First-principles data

Within r²SCAN+D3(BJ), monoclinic Cs4Sn4Br5Cl7 (Pm, no. 6) is found to have an electron effective mass of 0.83 electron masses.
LiGaTe2 (P-4m2) was studied in PBEsol+D3(BJ), where its electron effective mass equals 0.17 electron masses.
Within DFT-PBEsol, tetragonal Ga5P4As (I-4m2, no. 119) (remark: doubtful) is found to have an electron effective mass of 0.29 electron masses.
ScPdAs (F-43m) was studied in DFT (LDA), where its electron effective mass equals 0.63 electron masses.
rhombohedral Y2ScAlN4 (R3m, no. 160) was studied in DFT (r2SCAN), where its electron effective mass equals 0.28 electron masses.
monoclinic KNaCu2TeSe (C2/m, no. 12) was studied in DFT (r2SCAN), where its electron effective mass equals 0.13 electron masses.
monoclinic BaHfAs2O8 (C2/m, no. 12) was studied in TASK (remark: doubtful), where its electron effective mass equals 0.94 electron masses.
Within DFT (r2SCAN), AgNaSn2I6 (R3) is found to have an electron effective mass of 0.46 electron masses.